Calculated properties

When an orthorhombic (Pca2_1) HfO2(111) ferroelectric capacitor with Ru(0001) electrodes at zero bias (6 cation planes thick, hcp Ru strained to fit the film, abrupt single-domain model, polarization counted from cubic fluorite, with 1/2 O added and 1/2 H added for each outermost cation at its top interface, polarized away from the top interface) is calculated with LDA on r2SCAN+rVV10 geometries (remark: not checked against measurements; includes any change in the interface's reconstruction), the energy change from the stoichiometric interface (relative to O2 and H2 at 0 K, uncorrected) is -3.25 eV per OH added.